DFT results

crystal & system & theory & remark & result \\
\hline
cyclo[C(CH3)CH2CH2CH2CH] adsorbed on Si-terminated ZrSi2(021) (axes c < a < b) & - & optB88-vdW//rev-vdW-DF2 & the same calculation in rev-vdW-DF2 missed its lab check on binding energies & G_ads (harmonic), 10 Pa, 200 °C 0.30 eV; G_ads (harmonic), 10 Pa, 300 °C 0.59 eV; G_ads (harmonic), 10 Pa, 400 °C 0.86 eV \\
bare Ru(0001) & surface Ru atom (bonded to 9 Ru, and to C and Ga of the adsorbate; 0.1 Å above the adsorbate-free surface's top heavy atom; one of 3 alike) beside intact adsorbed GaMe3, coverage 0.99 per nm² & r2SCAN+rVV10 & at best metastable, as a reacted form is lower & smallest bonded Ru–Ru distance 2.61 Å; max. Ru-Ru bond distance 2.83 Å; Ru(surface)-C(adsorbate) bond distance 2.56 Å; Ru(surface)-Ga(adsorbate) bond distance 2.58 Å \\
AP-stacked bilayer PtSe2 along the sliding path from AbC AcB to AbC BaC & sites lettered from the bottom, anions in capitals & HSE06-D3(BJ) on r2SCAN+rVV10 geometries & not checked against measurements & electrostatic potential step change (top − bottom, in vacuum) -170.4 mV; switchable 2D polarization (half the absolute change in out-of-plane dipole moment per unit area) 0.755 pC/m \\
silicon dangling-bond defect with one germanium, one oxygen and one silicon neighbor close to the interface of SiO2 on Si0.5Ge0.5(001) strained to the silicon lattice constant & 0.7 Å into the Si0.5Ge0.5 from interface 2, total charge +1, reaction: among the atoms of Si-H + H in a bond of the channel, a step that breaks Si-H and Si-H and forms Si-Si and H-H & r2SCAN & one path at one site in one model; the same calculation in HSE06 missed its lab check & initial state (IS) energy with the zero set at the noninteracting neutral dangling bond, gas-phase H2 and Si0.5Ge0.5 valence-band-edge hole 0.23 eV; energy of the final state with respect to the bare neutral dangling bond, a free H2 molecule and a hole at the Si0.5Ge0.5 valence band maximum 0.65 eV \\
the gas-phase reaction Lu(OtBu)3 → Lu(OtBu)2 + OtBu & - & a collision-limit estimate on r2SCAN-D4//PBE0-D3(BJ) & not checked against measurements & log10 of the upper limit to the high-pressure-limit rate constant (s⁻¹) at 200 °C -29.0; log10 of the upper limit to the high-pressure-limit rate constant (s⁻¹) at 300 °C -20.7; log10 of the upper limit to the high-pressure-limit rate constant (s⁻¹) at 400 °C -14.8 \\
the second transition state in the aqueous cleavage of the Si-O bond of Si(OH)3-OSi(OH)3 (a cluster model of SiO2) by HF2⁻ & 2 further explicit waters, etchant at 1 mol/L, associative path; at this point: Si-O breaks and H transfer & ωB97M-V/SMD//B3LYP-D4 & - & bond order (Wiberg) of the Si–O linkage to the departing fragment 0.38; q_IAO(central Si) 1.92 e; leaving-oxygen IAO charge -0.94 e \\
gas-phase reaction e + GaH2Br → GaHBr + H⁺ + 2e & - & r2SCAN-D4//ωB97X-D3(BJ) & not checked against measurements & thermodynamic energy threshold E_thr at 0 K 16.77 eV \\
amorphous SiO2 with 4.1 OH per nm² & reaction O-H* + Hf(NMe2)4 → O-Hf(NMe2)3* + HNMe2 (Hf(NMe2)4 = tetrakis(dimethylamido)hafnium) at a full inhibitor layer of pivalic acid (bound by tBuCOOH + OH* → C5H9O2* + H2O; 2.8 per nm²), 1.45 nm² cell, gas at 10 Pa & transition-state theory on rev-vdW-DF2//r2SCAN+rVV10 & not checked against measurements; an unconfirmed saddle; one patch of a glass that a learned potential made; the slab has a lower form; with estimated vibrations & Arrhenius activation energy at 250 °C, relative to the adsorbed state 0.78 eV; decadic logarithm of the rate coefficient in s⁻¹ for reaction out of the adsorbed state at 250 °C 0.2; log10 of the back-reaction rate constant in s⁻¹ at 250 °C 11.1; log10 γ (γ = reaction probability per collision) at 250 °C -13.1 \\